Calculated properties

At the transition-state theory on RPBE//r2SCAN+rVV10 level, the reaction H* + H* → H2(g) (recombinative desorption) with one atom from each of two neighbouring top atoms that aren't dimerised (SiH-H and SiH-H) on H-passivated Si(001)-(2×1) with −3.0% biaxial in-plane strain (2.22 nm² surface cell) (remark: r2SCAN+rVV10 missed its lab check on barriers; a lower path may exist) shows a decadic logarithm of the kinetic constant for passing over the barrier, k in s⁻¹, at 400 °C of -4.6, a decadic logarithm of the kinetic constant for passing over the barrier, k in s⁻¹, at 600 °C of -0.4, a decadic logarithm of the kinetic constant for passing over the barrier, k in s⁻¹, at 800 °C of 2.2 and a decadic logarithm of the kinetic constant for passing over the barrier, k in s⁻¹, at 1000 °C of 4.0.

At the transition-state theory on HSE06-D3(BJ)//r2SCAN+rVV10 level, the reaction O-MoCl4* + H2O → O-MoCl3(OH)* + HCl (co-reactant's ligand exchange; following O-H* + MoCl5 → O-MoCl4* + HCl; the grafted Mo is bonded to one O of the surface) on α-cristobalite SiO2(101) with 4.9 single silanols per nm² (1.63 nm² cell) (remark: r2SCAN+rVV10 missed its lab check on barriers; a lower path may exist; the products lie above the transition state) shows a log10(k/s⁻¹) from the adsorbed state at 400 °C of 5.8.

According to transition-state theory on r2SCAN+rVV10, the reaction GeH4(g) → GeH3* + H* (dissociative adsorption) at the two atoms of one dimer (bare Ge and bare Ge) on clean Si(001)-2×1, with its top two layers of Ge (2.36 nm² cell) (remark: this method missed its lab check on barriers) has a log10(k/s⁻¹) from the adsorbed state at 800 °C of 9.1 and a log10(k/s⁻¹) from the adsorbed state at 1000 °C of 9.6.